DFT results

We ran DD-PBE0 on HSE06 geometries on the divacancy (V(C)–V(C)) in cubic diamond (C) (charge 0, spin 1, about C2 symmetry, nucleus: C with 4 C at 1.54 to 1.57 Å, 3.86 Å from the atom with the most spin, mean of 2 alike) (remark: the ground state is unsure; may be spin-contaminated) and found that its A_iso(¹³C) is 11.2 MHz, its anisotropic ¹³C HFC A_aniso (A∥ = A_iso + 2A_aniso) is 1.74 MHz and its spin density integrated over the atom's Voronoi cell is 0.026 electrons.
When a vacancy on the silicon sublattice adjacent to carbon on the silicon site (V(Si)–C(Si)) in 4H-SiC (4H polytype, charge -3, spin 1/2, on the hexagonal site of Si and the quasi-cubic site of Si, about Cs symmetry, nucleus: C with 1 C at 1.69 Å and 3 Si at 1.92 to 1.95 Å, 2.74 Å from the atom with the most spin) is calculated with r2SCAN on HSE06 geometries (remark: in a test radical the isotropic part was over 25% off the all-electron value), the A_iso(¹³C) is 25.7 MHz and the anisotropic ¹³C HFC A_aniso (A∥ = A_iso + 2A_aniso) is 4.59 MHz.